DFT results

B3LYP-D4/C-PCM predicts that the second intermediate in the aqueous cleavage of the Zr-O bond of Zr(OH)3-OSi(OH)3 (a cluster model of a silicate of Zr) by H3PO4 (3 further explicit waters, etchant at 1 mol/L, a path on which the metal first binds the new group; at this point: with the bond whole and a new group other than water on the metal) has an interatomic distance r(Zr-O) for the bond to the departing group of 2.309 Å.
B3LYP-D4/C-PCM gives the first intermediate in the aqueous cleavage of the Zr-O bond of ZrF3-OZr(OH)3 (a cluster model of ZrO2) by H2O2 (keeping its O-O bond) (3 further explicit waters, etchant at 1 mol/L, a path on which the metal first binds the new group; at this point: with the bond whole and a new group other than water on the metal) an interatomic distance r(Zr-O) for the bond to the departing group of 2.119 Å.
B3LYP-D4/C-PCM predicts that the solute ZrF3-OZr(OH)3 in liquid H2O (pre-attack state, target bond denoted by the dash) has an interatomic distance r(Zr-O) for the bond to the departing group of 1.915 Å.
ωB97X-D3(BJ) predicts that gaseous Zr(OEt)4 (name: tetraethoxozirconium) has a distance from the zirconium centre to a ligand oxygen atom of 1.931 Å, a smallest ∠(O–Zr–O) of 109 degrees and a widest O–Zr–O angle of 110 degrees.